First-principles data

PdAl2 in P-62m
functional: MEAM (force field)
bulk modulus: 128 GPa

Au4SnSb in P4/mmm
functional: r2SCAN+SOC
volume: 20 Å³/atom

ordered Mg0.2Cd0.8O in I-4
functional: B3LYP
theoretical smallest direct gap: 1.985 eV

BaTaNbO6 in Cm
functional: PET-MAD-S 1.6+D3(BJ) (machine-learned potential)
volume: 15 Å³/atom

B2 InLa
functional: HISS
theoretical band gap: 0.0 eV

CsSiSe3 in P-1
functional: r2SCAN
theoretical band gap: 1.8 eV

KNa2TlBr4 in P2/m
functional: r2SCAN
highest zone-centre vibration of the computed cell: 160.8 cm⁻¹

Na2YbCl4 in I4/mmm
functional: PBEsol
volume: 29 Å³/atom

MAX-phase Ti2GaN
functional: r2SCAN-L
volume: 13 Å³/atom

CaAuZn3 in I4mm
functional: HSE06
volume: 20 Å³/atom

NbAgAu3 in Cm
functional: PET-OMat-S (machine-learned potential)
volume: 18 Å³/atom

ordered Hf0.5Ti0.5Ge2 in Amm2, (001)-plane biaxial strain: +2.4%
functional: PET-OMat-S (machine-learned potential)
remark: without LO-TO splitting
highest zone-center phonon frequency: 236 cm-1